We ran rVV10 on Sc2Ge2Te5 (P-3m1, No. 164) (-2% biaxial strain in the (0001) plane) and found that its lattice constant a is 4.150 angstrom, its lattice parameter c is 17.50 angstrom, its density ρ is 5.554 g cm⁻³, its average nearest-neighbour interatomic distance is 2.937 angstrom, its minimum first-shell distance around Ge is 2.994 angstrom and its d_max from Ge to its first coordination shell is 3.019 angstrom.
We ran GFN1-xTB (tight binding) on spinel Si3N4 (+0.8% biaxial strain in the (110) plane) and found that its mh* (harmonic average over directions) is 0.892 m_0, its E_strained − E_unstrained is 2.019 meV atom⁻¹ and its avg. in-plane stress (+ = tension) is 4.424 GPa.